{"compound": "tetragonal CuGa3As2Te2", "space_group": "P-4m2, no. 115", "method": "r²SCANh", "magnetic moment [Bohr magnetons per atom]": 0.00}
{"compound": "monoclinic PdGa8Ge3Br32", "space_group": "C2/m, no. 12", "method": "rev-vdW-DF2", "magnetic moment [Bohr magnetons per atom]": 0.00}
{"compound": "La4N3F", "space_group": "Cmmm", "method": "r²SCAN+rVV10", "magnetic moment [Bohr magnetons per atom]": 0.00}
{"compound": "Hf5Sn4", "space_group": "P63/mcm", "method": "r²SCAN", "magnetic moment [Bohr magnetons per atom]": 0.00}
{"compound": "monoclinic NaYNiWO6", "space_group": "P2_1, no. 4", "method": "r²SCAN", "magnetic moment [Bohr magnetons per atom]": 0.00}
{"compound": "monoclinic GaNbO4 (gallium orthoniobate)", "space_group": "C2/m, no. 12", "method": "r²SCANh", "magnetic moment [Bohr magnetons per atom]": 0.00}
{"compound": "cubic Ti2TcOs", "space_group": "Fm-3m, no. 225", "method": "r²SCAN", "magnetic moment [Bohr magnetons per atom]": 0.00}
{"compound": "rhombohedral Mg12Cd4Te15Se", "space_group": "R3m, no. 160", "method": "HSEsol", "magnetic moment [Bohr magnetons per atom]": 0.00}
{"compound": "monoclinic NbSeBr3", "space_group": "P2/c, no. 13", "method": "r²SCAN+rVV10", "magnetic moment [Bohr magnetons per atom]": 0.00}
{"compound": "monoclinic Cu2HgSnTe2Se2", "space_group": "C2, no. 5", "method": "r²SCAN+rVV10", "magnetic moment [Bohr magnetons per atom]": 0.00}
{"compound": "omega-phase titanium", "method": "r²SCAN", "remark": "the magnetic order is undecided", "magnetic moment [Bohr magnetons per atom]": 0.07}
{"compound": "triclinic Ca2ZrTiSi2O10", "space_group": "P-1, no. 2", "method": "r²SCAN+rVV10", "magnetic moment [Bohr magnetons per atom]": 0.00}
{"compound": "tetragonal CdGa2SnP4", "space_group": "I-42m, no. 121", "method": "HSEsol", "magnetic moment [Bohr magnetons per atom]": 0.00}
{"compound": "tetragonal ZrPt5As", "space_group": "P4/mmm, no. 123", "method": "r²SCAN", "magnetic moment [Bohr magnetons per atom]": 0.00}
{"compound": "1T-Sc2CCl2", "method": "r²SCAN+rVV10", "magnetic moment [Bohr magnetons per atom]": 0.00}
{"compound": "tetragonal Sc2ZnGa5", "space_group": "P4/mmm, no. 123", "method": "r²SCAN", "magnetic moment [Bohr magnetons per atom]": 0.00}